DFT results

r2SCAN with a full core hole gives an O atom (neighbours Ga at 1.85 Å (which has 4 O), Ga at 1.98 Å (5 O), In at 2.25 Å (5 O); 2.39 Å from the defect) at an O vacancy (charge +2; the missing O was bonded to 2 Ga and 1 Zn; nearest metals Zn at 2.1 Å, Ga at 2.4 Å, Zn at 2.9 Å, Ga at 2.9 Å and In at 3.1 Å) in amorphous InGaZnO4 (a-InGaZnO4) (convolved with a 1 eV broadening function, energies calibrated on the observed peak of ZnO) (remark: not checked against measurements; a learned potential made the glass) an absolute height of the 1st of 3 peaks in the oxygen K-edge absorption spectrum of 1.12 Mb, an O K-edge XAS intensity at the top of peak 2 of 3 (as a cross section) of 0.79 Mb and an O K-edge XANES intensity at the top of peak 3 of 3 (as a cross section) of 0.44 Mb.
r2SCAN with half a core hole predicts that an O atom (neighbours Ga at 1.79 Å (which has 4 O), In at 2.04 Å (5 O), In at 2.27 Å (4 O); 3.27 Å from the defect) at an O vacancy (charge 0; the missing O was bonded to 2 In and 1 Ga; nearest metals In at 1.7 Å, In at 1.9 Å, Ga at 2.0 Å, In at 3.6 Å and In at 3.8 Å) in amorphous In-Ga oxide (In:Ga = 2:1) (1 eV broadening, energy scale calibrated to ZnO's measured peak) (remark: not checked against measurements; a learned potential made the glass) has an absolute height of the 1st of 4 peaks in the oxygen K-edge absorption spectrum of 0.75 Mb, an O K-edge XAS intensity at the top of peak 2 of 4 (as a cross section) of 0.99 Mb, an O K-edge XANES intensity at the top of peak 3 of 4 (as a cross section) of 0.93 Mb and an O K-edge absorption cross section at the 4th of 4 peaks of 0.46 Mb.